{"compound": "Al7Au4Mg3", "space_group": "#12", "method": "r²SCAN", "Re(ε) at 633 nm": -13, "imaginary part of the dielectric function at 633 nm": 24}